Computed values

Mn₃B₄ [No. 71], (010) plane strained biaxially by +2% by PBEsol => maximum first-shell B–neighbour separation r_max 1.756 Å, (010) out-of-plane strain -1.147 %
MnB₄ [No. 71], (100) plane strained biaxially by +2.4% by PBEsol => maximum first-shell B–neighbour separation r_max 2.196 Å, (100) out-of-plane strain -1.004 %
BAlN₂ [No. 29], (001) plane strained biaxially by +3% by r2SCAN => maximum first-shell B–neighbour separation r_max 1.648 Å, (001) out-of-plane strain -2.655 %
TiVB₂ [No. 26], under 10 GPa pressure by r2SCAN => maximum first-shell B–neighbour separation r_max 1.770 Å, volume strain εV -3.732 %
FeCoNi6B4 [Amm2], at 8 GPa by r2SCAN => maximum first-shell B–neighbour separation r_max 2.165 Å, volume strain εV -2.880 %
Ta₃B₄ [No. 71], under uniaxial strain of +0.75% in the [001] direction by r2SCAN => maximum first-shell B–neighbour separation r_max 1.843 Å, avg. transverse strain εT -0.172 %
C₄H₁₆B₅NO₁₁ [No. 1] by HSE06+D3 => maximum first-shell B–neighbour separation r_max 1.477 Å
Mn₃FeB₃C [No. 6], (001) plane strained biaxially by +2.4% by PBEsol => maximum first-shell B–neighbour separation r_max 1.793 Å, (001) out-of-plane strain -2.490 %
GaBN₂ [No. 39] by r2SCAN+rVV10 => maximum first-shell B–neighbour separation r_max 1.473 Å
Sc₆BC [No. 10], (001) plane strained biaxially by -0.8% by r2SCAN => maximum first-shell B–neighbour separation r_max 2.387 Å, (001) out-of-plane strain 0.307 %
Nb₅B₆ [No. 65], under uniaxial strain of +1.5% in the [010] direction by r2SCAN => maximum first-shell B–neighbour separation r_max 1.878 Å, avg. transverse strain εT -0.310 %
In₂Al₂BP₅ [No. 8], (010) plane strained biaxially by -1.2% by HSE06 => maximum first-shell B–neighbour separation r_max 2.195 Å, (010) out-of-plane strain 0.823 %